First-principles data

| compound | space group | system | theory | remark | result |
|---|---|---|---|---|---|
| BaLaSn₂O₆ | P4/mmm, #123 | - | HSE06 | doubtful | density of states within about 0.2 eV of the Fermi level 0.089 states/eV per atom |
| Sr2CoOsO6 | I4/m | - | PBEsol | - | density of states within about 0.2 eV of the Fermi level 0.824 states/eV per atom; spin polarisation near the Fermi level 18.52 %; shear modulus (Hill average) 30.65 GPa; Young's modulus (Hill average) 86.40 GPa; elastic constant C11 237.2 GPa; elastic constant C12 87.78 GPa |
| Lu₂Mo₂C₃ | C2/m, #12 | biaxially strained by -0.75% in the (001) plane | PBEsol | - | density of states within about 0.2 eV of the Fermi level 0.291 states/eV per atom; energy relative to the unstrained cell 1.917 meV/atom; mean in-plane stress, positive in tension -2.920 GPa |
| Ta2Co3Al3 | P4mm | - | AM05 | doubtful: it includes the strain energy of another functional's geometry | energy of formation -0.28 eV/atom |
| V4CrRu3 | P4/mmm | - | PET-OMat-S (machine-learned potential) | - | energy of formation -0.25 eV/atom |
| ZnSnSSe | P6₃mc, #186 | - | HSE06+BSE | - | median energy of the optical transitions 4.349 eV |
| VSe | P6₃/mmc, #194 | +2.4% [1-100] uniaxial strain | LDA (VWN) | not the ground state | net moment 1.21 μB/atom |
| ordered TaRhGa₀.₅Al₀.₅ | P-6m2, #187 | - | r2SCAN | - | density 12.16 g/cm³; mean distance to the nearest neighbour 2.593 Å; lattice constant a 4.444 Å; lattice constant c 5.305 Å; mean distance from the Ta site to its 14 nearest neighbours 2.855 Å |
| C₆H₁₀Br₂HgN₂S₄ | P-1, #2 | at 1.5 GPa | DD-PBE0 | - | calculated smallest direct gap 4.919 eV |
| CrRh₂Te₄ | C2/m, #12 | biaxially strained by -3% in the (100) plane | vdW-DF2 | - | net moment 0.43 μB/atom |
| La3ScPt4 | P4/mmm | - | PBEsol | - | energy of formation -1.01 eV/atom |
| HgTa2O6 | P42/mnm | - | r2SCAN | - | volume 12.8 Å³/atom |